Calculated properties

compound & case & method & remark & reaction energy of the ligand's uptake [eV] \\
\hline
α-Al₂O₃(0001) slab with a fluorinated surface holding 10.2 F per nm² & reaction Al* + F* + Zn(C2H5)2(g) → Al(C2H5)* + ZnF(C2H5)(g) at a top Al atom (originally bonded to 3 F and 3 O), rebuilt surface geometry, in-plane cell area 1.37 nm² & ωB97M-V//r2SCAN+rVV10 & not checked against measurements; a state may be metastable; the starting site has a lower form; the surface has many rebuilt forms, and lower ones may exist & 0.55 \\
HfF₄(100) slab with one more HfF₄ unit & reaction HfBr* + F* + SiBr4(g) → HfBr2* + SiFBr3(g) at the added Hf atom (originally bonded to 6 F), cell area 1.52 nm² & ωB97M-V//r2SCAN+rVV10 & not checked against measurements & -0.27 \\
surface-chlorinated monoclinic HfO₂(1̄11) (Cl coverage: 9.2 atoms/nm²) & reaction Hf(NH3)* + NH3(g) → Hf(NH3)2* at a top Hf atom (originally bonded to 4 O and 3 Cl), cell area 1.31 nm² & ωB97M-V//r2SCAN+rVV10 & not checked against measurements; includes the strain of a crowded layer; may include a rearrangement of the surface & -0.93 \\
pristine monoclinic HfO₂(1̄11) & reaction Hf(OCH3)* + CH3OH(g) → Hf(OCH3)2* + H* (on O) at a top Hf atom (originally bonded to 6 O), cell area 1.31 nm² & r2SCAN+rVV10 & not checked against measurements & -1.66 \\
surface site with coordination number 5 on α-AlF₃(011̄2) & reaction Al* + F* + SiCl4(g) → AlCl* + SiFCl3(g) at a top Al atom (originally bonded to 5 F), cell area 1.92 nm² & rev-vdW-DF2//r2SCAN+rVV10 & not checked against measurements; a state may be metastable & 0.49 \\
β-ZrF4(100) with one added ZrF4 unit & reaction Zr(CH3)* + F* + CH4(g) → Zr(CH3)2* + HF(g) at the added Zr atom (originally bonded to 6 F), 1.54 nm² cell & HSE06-D3(BJ)//r2SCAN+rVV10 & not checked against measurements & 2.45 \\
fluorinated wurtzite ZnO(10-10), with 11.9 F per nm² & reaction Zn* + F* + Ga(NMe2)3(g) → Zn(NMe2)* + GaF(NMe2)2(g) at a top Zn atom (originally bonded to 4 F and 1 O), 1.34 nm² cell & r2SCAN+rVV10 & not checked against measurements; the surface is metastable, as it has a lower form & -0.80 \\
β-phase ZrF₄(100) with a single added ZrF₄ unit & reaction Zr* + TMEDA(g) → Zr(TMEDA)* (TMEDA = tetramethylethylenediamine) at the added Zr atom (originally bonded to 6 F), cell area 1.54 nm² & ωB97M-V//r2SCAN+rVV10 & not checked against measurements & -2.90 \\